Computed values

According to DFT (r2SCAN), Pt$_{3}$Au$_{2}$In$_{8}$ [#65] has a worst-axis resistivity scaling figure of merit ρ$_{0}$ × λ of 16.5 ×10⁻¹⁶ Ω m².
According to DFT (r2SCAN), MnPd$_{4}$Al [#65] has a worst-axis resistivity scaling figure of merit ρ$_{0}$ × λ of 24.6 ×10⁻¹⁶ Ω m².
At the DFT (r2SCAN) level, Ni$_{7}$AsP$_{2}$ [#139] shows a worst-axis resistivity scaling figure of merit ρ$_{0}$ × λ of 40.4 ×10⁻¹⁶ Ω m².
At the DFT (r2SCAN) level, NiRh4CuIn2 [P4/mmm] shows a worst-axis resistivity scaling figure of merit ρ$_{0}$ × λ of 16.0 ×10⁻¹⁶ Ω m² and a spin polarisation of the current of 44 %.
According to DFT (r2SCAN), Ti$_{2}$Ni$_{3}$Zn [#123] has a worst-axis resistivity scaling figure of merit ρ$_{0}$ × λ of 11.3 ×10⁻¹⁶ Ω m².
According to DFT (r2SCAN), LaPt2Ag2 [I4/mmm] has a worst-axis resistivity scaling figure of merit ρ$_{0}$ × λ of 22.7 ×10⁻¹⁶ Ω m².
According to DFT (r2SCAN), MnPt$_{3}$Zn [#15] has a worst-axis resistivity scaling figure of merit ρ$_{0}$ × λ of 21.2 ×10⁻¹⁶ Ω m².
At the r2SCAN+U level, Sr$_{3}$Fe$_{2}$ZrO$_{9}$ [#164] shows a worst-axis resistivity scaling figure of merit ρ$_{0}$ × λ of 123 ×10⁻¹⁶ Ω m² and a spin polarisation of the current of 100 %.
At the r2SCAN+rVV10 level, Ag2GaSnTe4 [Fmm2] shows a worst-axis resistivity scaling figure of merit ρ$_{0}$ × λ of 325 ×10⁻¹⁶ Ω m².
At the DFT (r2SCAN) level, CaMgAuGa [#38] shows a worst-axis resistivity scaling figure of merit ρ$_{0}$ × λ of 22.3 ×10⁻¹⁶ Ω m².
At the DFT (r2SCAN) level, Li$_{4}$Yb(BO$_{3}$)$_{2}$ [#58] shows a worst-axis resistivity scaling figure of merit ρ$_{0}$ × λ of 394 ×10⁻¹⁶ Ω m².
At the DFT (r2SCAN) level, hexagonal TmCo4B [P6/mmm, #191] shows a worst-axis resistivity scaling figure of merit ρ$_{0}$ × λ of 16.6 ×10⁻¹⁶ Ω m² and a spin polarisation of the current of 46 %.
According to DFT (r2SCAN), Sc$_{3}$Rh$_{2}$Si$_{3}$ [#63] has a worst-axis resistivity scaling figure of merit ρ$_{0}$ × λ of 41.4 ×10⁻¹⁶ Ω m².
At the DFT (r2SCAN) level, YbMgAu [#62] shows a worst-axis resistivity scaling figure of merit ρ$_{0}$ × λ of 23.2 ×10⁻¹⁶ Ω m².
According to r2SCAN+rVV10, InCrTe$_{2}$ [#164] has a worst-axis resistivity scaling figure of merit ρ$_{0}$ × λ of 67.8 ×10⁻¹⁶ Ω m².
According to r2SCAN+rVV10, La2Sb [I4/mmm] has a worst-axis resistivity scaling figure of merit ρ$_{0}$ × λ of 52.2 ×10⁻¹⁶ Ω m² and a spin polarisation of the current of 26 %.